When Hf_{V} (6-fold site) in NbV2 (space group #194) (on 1 of 24 sublattice sites) is calculated with DFT-PBEsol, the density of electronic states g(E) within roughly 0.4 eV on either side of the Fermi level is 1.026 states/eV per atom.

We ran rVV10 on S_{As}[0] in arsenic(II) sulfide (space group #12) (36-atom host supercell) and found that its density of electronic states g(E) within roughly 0.4 eV on either side of the Fermi level is 0.131 states/eV per atom.

We ran DFT (LDA) on GeSc5Se5 (space group #12) and found that its density of electronic states g(E) within roughly 0.4 eV on either side of the Fermi level is 0.251 states/eV per atom.

When Zn_{Ni} (6-fold site) in GdNi7O12 (space group #204) (on 1 of 14 sublattice sites) is calculated with DFT-HSE06 (remark: doubtful: the cell isn't fully relaxed), the density of electronic states g(E) within roughly 0.4 eV on either side of the Fermi level is 0.063 states/eV per atom, the DOS spin polarization near EF is 100 %, the total magnetic moment per cell is 26 μ_B and the highest spin moment of any atom is 6.957 μ_B.